Compound & Case & Theory & Remark & Result \\
\hline
additional lanthanum atom in the amorphous Ti35Al15N50 matrix & initially placed in the largest voids and relaxed, averaged over sites & RPBE on r²SCAN geometries & the same calculation in r2SCAN missed its lab check; a learned potential made the glass; an estimate, as the glass settled further at some sites; single hops understate the barrier to diffusion & solution energy at the easiest hop's saddle (against bulk La) 1.87 eV \\
additional aluminum atom in the amorphous W2N matrix & initially placed in the largest voids and relaxed, averaged over sites & RPBE on r²SCAN geometries & the same calculation in r2SCAN missed its lab check; a learned potential made the glass; other atoms move most in some hops; the glass settled further at some sites; an estimate, as the glass settled further at some sites; single hops understate the barrier to diffusion & solution energy at the easiest hop's saddle (against bulk Al) 1.71 eV \\
additional indium atom in the amorphous Ta40W35Si25 matrix & initially placed in the largest voids and relaxed, averaged over sites & RPBE on r²SCAN geometries & the same calculation in r2SCAN missed its lab check; a learned potential made the glass; some hops end in hardly any well; an estimate, as the glass settled further at some sites; single hops understate the barrier to diffusion & solution energy at the easiest hop's saddle (against bulk In) 3.72 eV \\
additional zirconium atom in the amorphous Ni55W45 matrix & initially placed in the largest voids and relaxed, averaged over sites & PBEsol on r²SCAN geometries & not checked against measurements; a learned potential made the glass; other atoms move most in some hops & solution energy at the easiest hop's saddle (against bulk Zr) 2.59 eV \\
additional molybdenum atom in the amorphous Ru46W28N26 matrix & initially placed in the largest voids and relaxed, averaged over sites & r²SCAN & this method missed its lab check; a learned potential made the glass; other atoms move most in some hops; some hops don't start from their lowest state; an estimate, as the glass settled further at some sites; single hops understate the barrier to diffusion & solution energy at the easiest hop's saddle (against bulk Mo) 1.52 eV \\
additional phosphorus atom in the amorphous Ru80P20 matrix & initially placed in the largest voids and relaxed, averaged over sites & RPBE on r²SCAN geometries & not checked against measurements; a learned potential made the glass; some hops don't start from their lowest state; other atoms move most in some hops & solution energy at the easiest hop's saddle (against bulk P) 0.13 eV \\
additional aluminum atom in the amorphous TaN matrix & initially placed in the largest voids and relaxed, averaged over sites & r²SCAN & this method missed its lab check; a learned potential made the glass; some hops end in hardly any well; some hops don't start from their lowest state; an estimate, as the glass settled further at some sites; single hops understate the barrier to diffusion & solution energy at the easiest hop's saddle (against bulk Al) 1.89 eV \\
an extra Ag atom in amorphous Ni60Nb40 & relaxed from the largest voids, mean over sites & r²SCAN & not checked against measurements; a learned potential made the glass; other atoms move most in some hops & solution energy at the easiest hop's saddle (against bulk Ag) 3.15 eV \\
additional zirconium atom in the amorphous Ni60Nb40 matrix & initially placed in the largest voids and relaxed, averaged over sites & PBEsol on r²SCAN geometries & not checked against measurements; a learned potential made the glass; other atoms move most in some hops & solution energy at the easiest hop's saddle (against bulk Zr) 2.40 eV \\